Computed values

Ge on Si's site with added H near the interface of nitrided SiO2 on the polar faces of 4H-SiC, 3.2 Å deep on the 4H-SiC side of interface 1, nitrided SiO2/Si-face 4H-SiC(0001) by TASK (remark: one site in one model; the same calculation in HSE06 missed its lab check) => +1/-1 trap level above the valence band edge of 4H-SiC 1.77 eV